{"compound": "amorphous SiO₂ surface with an OH density of 4.1 nm⁻²", "system": "reaction CF3COOH → O2CCF3* + H* (opening one of the surface's Si-O bonds), in-plane cell area 1.45 nm², pressure of the gas 10 Pa", "method": "transition-state theory on optB88-vdW//r2SCAN+rVV10", "remark": "r2SCAN+rVV10 missed its lab check on sticking probabilities; a lower path may exist; one patch of a glass that a learned potential made; the product can fall back, so it assumes a further step that takes 1 s; the slab has a lower form; with estimated vibrations", "log10 of the net rate per site in s⁻¹, ignoring competing reactions (150 °C)": -8.2, "log10 of the net rate per site in s⁻¹, ignoring competing reactions (250 °C)": -9.3, "log10 of the net rate per site in s⁻¹, ignoring competing reactions (350 °C)": -10.2, "log10 of the net rate per site in s⁻¹, ignoring competing reactions (450 °C)": -10.9}